[DFT-LDA] Ca2ScNbO6 (Fm-3m) (remark: doubtful: it includes the strain energy of another functional's geometry): ΔHf = -3.48 eV/atom
[rVV10] As3 Sc1 Se4 Te2 (#8): ΔHf = -0.41 eV/atom
[GGA-PBEsol] Nb1 O3 Tl1 (#99) (remark: doubtful: it relaxed to a cell whose proportions differ from the given one's by over 8%): ΔHf = -2.16 eV/atom
[r²SCAN] Cs1 Ir1 Se2 (#166): ΔHf = -0.72 eV/atom
[GGA-PBEsol] Co1 Ir1 Ru1 W1 (#47): ΔHf = -0.16 eV/atom
[BLYP] Mg3ZnO4 (Pm): ΔHf = -2.60 eV/atom
[r²SCAN] Hf1 Lu2 Mg1 O6 (#146): ΔHf = -3.62 eV/atom
[RPA@r2SCAN] H2 La2 S1 Se1 (#164): ΔHf = -1.75 eV/atom